First-principles data

When Ba2Pd(OH)6 (P2_1/c) is calculated with HSE06, the theoretical band gap is 4.23 eV.